Simulation summary

AgAsSe3F6 (C2/m) was studied in r2SCAN+rVV10, where its volumetric mass density equals 4.83 g/cm3, its energy relative to competing phases equals -38 meV per atom and its atomization energy per atom equals 3.35 eV per atom.
Experiment gives NiS (P63/mmc) a density of 5.5 g/cm³ (NiAs type). Experiment gives NiS (phase not stated) a cohesive energy of 189 kcal/mol. Within r2SCAN, NiAs-type NiS is found to have a volumetric mass density of 5.37 g/cm3, an energy relative to competing phases of -24 meV per atom and an atomization energy per atom of 4.29 eV per atom.
Eu3GeO (Imma) was studied in r2SCAN, where its volumetric mass density equals 7.63 g/cm3, its energy relative to competing phases equals -19 meV per atom, its atomization energy per atom equals 4.30 eV per atom and its DOS at the Fermi level equals 0.26 per eV per atom.
PrNiRh (Imma) was studied in r2SCAN, where its volumetric mass density equals 9.65 g/cm3, its energy relative to competing phases equals 17 meV per atom and its DOS at the Fermi level equals 0.72 per eV per atom.
Within r2SCAN+rVV10, Ca2Ga2GeO7 (P21, monoclinic) is found to have a volumetric mass density of 4.21 g/cm3, an energy relative to competing phases of 39 meV per atom and an atomization energy per atom of 5.41 eV per atom.
Within B3LYP, MnSn15O32 (Fmmm, orthorhombic) is found to have a volumetric mass density of 6.67 g/cm3 and an energy relative to competing phases of 12 meV per atom.
orthorhombic CrVO4 (Cmcm, orthorhombic) was studied in r2SCAN+rVV10, where its volumetric mass density equals 4.10 g/cm3, its energy relative to competing phases equals -17 meV per atom and its atomization energy per atom equals 5.88 eV per atom.
Measurements on InSe (rhombohedral, R3m) find a density of 5.53 g/cm³. Within r2SCAN+rVV10, epsilon-InSe is found to have a volumetric mass density of 5.47 g/cm3, an energy relative to competing phases of -42 meV per atom and an atomization energy per atom of 3.33 eV per atom.
Within r2SCAN+rVV10, Ti5CuBi3 (P63/mcm, hexagonal) is found to have a volumetric mass density of 9.29 g/cm3, an energy relative to competing phases of -7 meV per atom, an atomization energy per atom of 4.29 eV per atom and a DOS at the Fermi level of 0.54 per eV per atom.
Ag2MgSiSe4 (Pc, monoclinic) was studied in r2SCAN+rVV10, where its volumetric mass density equals 4.90 g/cm3 and its atomization energy per atom equals 3.57 eV per atom.
Within r2SCAN+rVV10, Ga2TeS2 (I41md, tetragonal) is found to have a volumetric mass density of 4.34 g/cm3, an energy relative to competing phases of -18 meV per atom and an atomization energy per atom of 3.63 eV per atom.
Within r2SCAN, MgPd2Au (I4/mmm, tetragonal) is found to have a volumetric mass density of 11.39 g/cm3, an energy relative to competing phases of -14 meV per atom, an atomization energy per atom of 3.87 eV per atom and a DOS at the Fermi level of 0.24 per eV per atom.
Within r2SCAN, Y36WMo5O72 (P-1, triclinic) is found to have a volumetric mass density of 5.42 g/cm3, an energy relative to competing phases of 0 meV per atom and an atomization energy per atom of 6.98 eV per atom.
CoHf6N4 (Cmcm, orthorhombic) was studied in r2SCAN, where its volumetric mass density equals 13.42 g/cm3, its energy relative to competing phases equals 1 meV per atom, its atomization energy per atom equals 7.15 eV per atom and its DOS at the Fermi level equals 0.32 per eV per atom.
Within r2SCAN, K2NaFeO3 (C2/m, monoclinic) is found to have a volumetric mass density of 3.02 g/cm3, an energy relative to competing phases of 38 meV per atom and an atomization energy per atom of 3.91 eV per atom.
Within r2SCAN, Sr7MgAl12O24Se2 (R3m, rhombohedral) is found to have a volumetric mass density of 3.19 g/cm3, an energy relative to competing phases of 30 meV per atom and an atomization energy per atom of 6.04 eV per atom.
Within r2SCAN, YNi5Zn7 (Imm2) is found to have a volumetric mass density of 7.99 g/cm3, an energy relative to competing phases of 24 meV per atom, an atomization energy per atom of 3.20 eV per atom and a DOS at the Fermi level of 0.45 per eV per atom.
Within r2SCAN+rVV10, CaZnBi2 (I4/mmm, tetragonal) is found to have a volumetric mass density of 8.02 g/cm3, an atomization energy per atom of 2.71 eV per atom and a DOS at the Fermi level of 0.17 per eV per atom.
Within r2SCAN, Mg32Rh31AgSi32 (Cm) is found to have a volumetric mass density of 5.60 g/cm3, an energy relative to competing phases of 4 meV per atom, an atomization energy per atom of 4.64 eV per atom and a DOS at the Fermi level of 0.36 per eV per atom.
Sr2Sb (I4/mmm, tetragonal) was studied in r2SCAN+rVV10, where its volumetric mass density equals 4.43 g/cm3, its energy relative to competing phases equals 30 meV per atom, its atomization energy per atom equals 3.29 eV per atom and its DOS at the Fermi level equals 0.27 per eV per atom.
Experiment gives Mn5Si3 (P63/mcm) a density of 6.02 g/cm³ (hexagonal, theoretical density). D8₈ Mn5Si3 was studied in r2SCAN, where its volumetric mass density equals 5.89 g/cm3, its energy relative to competing phases equals -60 meV per atom, its atomization energy per atom equals 4.15 eV per atom and its DOS at the Fermi level equals 0.35 per eV per atom.
KCaP (P4/nmm) was studied in r2SCAN, where its volumetric mass density equals 1.95 g/cm3, its energy relative to competing phases equals -71 meV per atom and its atomization energy per atom equals 3.08 eV per atom.
Within r2SCAN, Sc3MnC3 (Cmcm) is found to have a volumetric mass density of 4.06 g/cm3, an energy relative to competing phases of 28 meV per atom, an atomization energy per atom of 5.96 eV per atom and a DOS at the Fermi level of 0.56 per eV per atom.
VCd7Si8As4P12 (P1, triclinic) was studied in HSE06, where its volumetric mass density equals 4.15 g/cm3 and its energy relative to competing phases equals 37 meV per atom.